amorphous InGaZnO4 of low density (4.75 g/cm³), O vacancy (charge +1; the missing O was bonded to 2 In and 1 Ga; nearest metals In at 1.8 Å, Ga at 2.0 Å, Zn at 3.0 Å, In at 3.1 Å and Ga at 3.4 Å) by HSE06 on r2SCAN geometries (remark: not checked against measurements; a learned potential made the glass; this form is never the stable one in HSE06) -> standard deviation of the whole ESR pattern from In, Ga and H hyperfine splittings 203.4 mT, standard deviation of the whole ESR pattern from In, Ga and H hyperfine splittings (without the nucleus that adds most) 29.3 mT, participation ratio of the spin (as a share of a cell of about 170 atoms) 0.044